Crystal & Space group & Method & Result \\
\hline
hexagonal La$_{3}$WO$_{9}$B & P6$_{3}$, No. 173 & r²SCAN & density 6.60 g/cm³ \\
rhombohedral Ce$_{2}$SiBr$_{2}$ & R$\bar{3}$m, No. 166 & r²SCAN+rVV10 & magnetic moment 0.0 μB per atom \\